DFT results

Crystal  Space group  Case  Method  Result
cubic ordered Ba0.5Sr0.5TiO3  Fm-3m, cubic  -  r²SCAN  me* 0.62 m₀
Li2Zn3Te4  P-43m  +1.6% biaxial strain in the (111) plane, other dimensions held  PET-MAD-S 1.6 (machine-learned potential)  strain energy 3.416 meV per atom; mean biaxial stress (tension positive) 1.236 GPa